DFT-PBEsol gives Cd2HgSSe2 (P3m1) a bulk modulus K of 54 GPa.
GAM gives LaNiGa5 (P4/mmm) a ΔEf of -0.48 eV atom⁻¹.
PET-MAD-S 1.6 (machine-learned potential) predicts that MgCdZnTeSe2 (C2) has a VRH shear modulus G of 18.84 GPa, a VRH-averaged elastic modulus E of 49.85 GPa, a highest Γ-point phonon frequency of the simulation cell of 302.2 cm-1, a ΔE_mix vs. Imm2 MgCdZnSe3 and Imm2 MgCdZnTe3 of 9.313 meV atom⁻¹, a Poisson's ratio (Voigt–Reuss–Hill average) of 0.323 and a polycrystalline longitudinal sound velocity of 3.857 km s⁻¹.
B3PW91 predicts that Gd3RbNa2S6 (C2/m) has a computed electronic band gap of 3.31 eV.